Computed values

Rb3KCu2Sb2 (space group Pm) | r²SCAN (remark: doubtful) | hole mass (harmonic mean over directions): 1.916 m_e
LaAg5S4 (space group C2/m) | r2SCAN-L (remark: doubtful) | hole mass (harmonic mean over directions): 0.926 m_e
Mg4S2SeTe (space group P4/mmm) | PBEsol (remark: doubtful) | hole mass (harmonic mean over directions): 0.376 m_e
BSe (space group R-3m), at 2 GPa | LDA | hole mass (harmonic mean over directions): 0.513 m_e
SnSi4C5 (space group P3m1) | GFN1-xTB (tight binding) | hole mass (harmonic mean over directions): 1.135 m_e | shear modulus (Hill average): 121.8 GPa | Young's modulus (Hill average): 303.5 GPa | elastic constant C11: 399.0 GPa | elastic constant C12: 123.8 GPa
GaSiO3 (space group P-31m) | HLE17 | hole mass (harmonic mean over directions): 0.660 m_e
SrCaCu4O4 (space group I-4m2), [100]–[001] shear strain: +6.75% | PBEsol | hole mass (harmonic mean over directions): 0.688 m_e | energy relative to the unstrained cell: 4.982 meV/atom | shear stress: 1.768 GPa
alpha-AgGaO2 (space group R-3m), +1.6% axial strain along [0001] at fixed cross-section | r²SCAN (remark: doubtful) | hole mass (harmonic mean over directions): 0.729 m_e